Computed values

Calculations on CuGe₂N₃ [Cmc2₁] with DFT (r2SCAN) yield a ρ of 6.19 g cm⁻³, an energy relative to competing phases of 110 meV/atom and an atomisation energy per atom of 4.36 eV per atom.

Calculations on Ca2Gd3Si3O13 [P63/m] with DFT (r2SCAN) yield a volume of 12.8 Å3/atom.

With HSE06+D3, we obtain for AsP3S6 [P21/m] a computed band gap Eg of 2.83 eV.

Calculations on Cu₂BeSiTe₄ [I-4] with HSEsol yield a volume of 24.4 Å3/atom.

Calculations on Pb2TeO5 [C2/c] with r²SCAN+rVV10 yield a computed band gap Eg of 2.73 eV.

With DFT (r2SCAN), we obtain for a (10-11)-oriented surface of Mg₅Hg₃ [P6₃/mcm] an electron work function of 3.88 eV.

With DFT (r2SCAN), we obtain for iridium diarsenide [P2/c] a magnetic moment of 0.00 μB/atom.

Calculations on BaSr₂SiO₅ [I4/mcm] with DFT (r2SCAN) yield a ρ of 5.22 g cm⁻³, an energy relative to competing phases of 5 meV/atom and an atomisation energy per atom of 5.94 eV per atom.

Calculations on In₂AsSe [P4/mmm] with DFT (r2SCAN) yield a shear modulus G of 38 GPa and a Young's modulus of 96 GPa.

With DFT (r2SCAN), we obtain for ZrTiNbN₄ [P2/m] a mean surface energy of the equilibrium morphology of 1.01 J m⁻², a fraction of the Wulff shape covered by the predominant {hkl} family of 45 %, a flatness of the crystal's equilibrium form of 1.27, a particle elongation (Gibbs–Wulff construction) of 1.21, a sphericity (Wulff construction) of 0.85 and an energy of formation of a 5 nm nanocrystal of -1.337 eV per atom.

Calculations on the (101) surface of Pd4AgHg3 [Cmmm] with DFT (r2SCAN) yield a surface energy of 0.99 J m⁻².

With r²SCAN+rVV10, we obtain for scandium sesquisulfide [Cm] a volume of 21.1 Å3/atom.